{"formula": "TiAg₂", "sg": "P6/mmm", "xc": "optB88-vdW", "electronic density of states near the Fermi level (within about 0.2 eV) [states/eV per atom]": 0.918, "average Fermi velocity [10⁵ m/s]": 3.566}
{"formula": "BaZn", "sg": "Pm3̄m", "xc": "mBEEF", "electronic density of states near the Fermi level (within about 0.2 eV) [states/eV per atom]": 0.792, "average Fermi velocity [10⁵ m/s]": 5.978}
{"formula": "CdAgBi", "sg": "P63mc", "xc": "SCAN", "electronic density of states near the Fermi level (within about 0.2 eV) [states/eV per atom]": 0.353}
{"formula": "Ca3Hg2P4", "sg": "C2/m", "case": "on the lattice of Ca3Zn2P4", "xc": "DFT-LDA", "electronic density of states near the Fermi level (within about 0.2 eV) [states/eV per atom]": 0.117}
{"formula": "Hf₂Nb₂N₃", "sg": "Imm2", "xc": "GGA-PBEsol", "electronic density of states near the Fermi level (within about 0.2 eV) [states/eV per atom]": 0.402, "isotropic shear modulus μ (Hill approximation) [GPa]": 138.5, "VRH-averaged elastic modulus E [GPa]": 353.1, "Voigt-Reuss-Hill Poisson ratio ν_VRH": 0.275, "polycrystalline longitudinal elastic wave velocity v_l [km/s]": 6.301, "transverse sound velocity v_t of the polycrystalline aggregate [km/s]": 3.510}
{"formula": "HfIrCu", "sg": "Cmcm", "xc": "HSE06 hybrid DFT", "electronic density of states near the Fermi level (within about 0.2 eV) [states/eV per atom]": 0.457, "isotropic shear modulus μ (Hill approximation) [GPa]": 67.01, "VRH-averaged elastic modulus E [GPa]": 179.7, "Voigt-Reuss-Hill Poisson ratio ν_VRH": 0.341, "polycrystalline longitudinal elastic wave velocity v_l [km/s]": 4.324, "transverse sound velocity v_t of the polycrystalline aggregate [km/s]": 2.124}
{"formula": "AlB2-type vanadium diboride", "xc": "HLE17", "electronic density of states near the Fermi level (within about 0.2 eV) [states/eV per atom]": 0.429, "average Fermi velocity [10⁵ m/s]": 4.307}
{"formula": "CaLa₂GeN", "sg": "P4/mmm", "xc": "r2SCAN meta-GGA", "electronic density of states near the Fermi level (within about 0.2 eV) [states/eV per atom]": 0.432}
{"formula": "Y3Ru2Pt", "sg": "P4/mmm", "xc": "r2SCAN meta-GGA", "electronic density of states near the Fermi level (within about 0.2 eV) [states/eV per atom]": 0.373, "direction-averaged Drude plasma frequency [eV]": 4.645, "c-axis unscreened plasma energy [eV]": 5.398, "orientation-averaged ρλ product [10⁻¹⁶ Ω m²]": 16.29, "ρ_0λ within the basal plane [10⁻¹⁶ Ω m²]": 18.51, "ρλ along the c-axis [10⁻¹⁶ Ω m²]": 13.13}
{"formula": "Nb₂Pd", "sg": "P4/nmm", "xc": "r²SCAN+D3(BJ)-ATM+SOC", "electronic density of states near the Fermi level (within about 0.2 eV) [states/eV per atom]": 0.781}
{"formula": "Zr₃AlC", "sg": "Pm3̄m", "case": "lattice parameters set to Ti₃AlC values", "xc": "OFR2", "electronic density of states near the Fermi level (within about 0.2 eV) [states/eV per atom]": 0.316}
{"formula": "PtGaGe", "sg": "F-43m", "xc": "DFT-LDA", "electronic density of states near the Fermi level (within about 0.2 eV) [states/eV per atom]": 0.325, "average Fermi velocity [10⁵ m/s]": 9.318, "isotropic shear modulus μ (Hill approximation) [GPa]": 26.19, "VRH-averaged elastic modulus E [GPa]": 74.03, "second-order elastic constant C11 [GPa]": 169.7, "second-order elastic constant C12 [GPa]": 128.5}